{"compound": "Y7PbN8", "space_group": "Fmmm, orthorhombic", "system": "close pair", "method": "HSE06", "remark": "doubtful: it includes the strain energy of another functional's geometry", "pair binding energy (negative = bound) [eV]": -0.003}
{"compound": "Sc2CrH6(111)", "space_group": "Fm-3m, cubic", "system": "7.5 Å film", "method": "HLE16", "EA [eV]": 3.2}
{"compound": "TiPdNiAl(110)", "space_group": "F-43m, cubic", "system": "6.4 Å film", "method": "PBEsol", "work function [eV]": 4.3}
{"compound": "ordered InSe0.5S0.5", "space_group": "Pmn2_1, orthorhombic", "method": "PBEsol", "remark": "doubtful: it relaxed to a cell whose proportions differ from the given one's by over 8%", "formation energy per atom [eV atom⁻¹]": -0.5}